Formula; Space group; Theory; Volume [Å^3/atom]
VP2; C2/m, no. 12; r2SCAN+SOC; 13.6
TiNbC2; R-3m, no. 166; r2SCAN-L; 10.7
Ir3Pb2Al; P4/mmm, no. 123; PET-OMAD-S (machine-learned potential); 17.0
MnCr2CuN; P4/mmm; PBEsol; 10.5